The reaction Ga-O + H2O → Ga-OH + H-O of one molecule with one Ga-O bond in glassy InGaZnO4 (at one 2.13 Å bond picked for a low transition state, with the attacked Ga bonded to 5 O, and the leaving O to 2 Zn, 1 In and 1 Ga at angles of 93°, 121° and 129° to the bond, in the product) was studied in r2SCAN+rVV10 (remark: a learned potential made the glass; other bonds change too; the molecule falls apart with no barrier), where its interatomic distance from the attacked Ga center to the leaving-group O equals 3.08 Å, its Ga···O separation of the attacked centre and the guest molecule's O equals 1.91 Å, its O–H distance (O from the molecule, H the transferred atom) equals 1.45 Å and its distance between the leaving O and the transferred H equals 1.03 Å.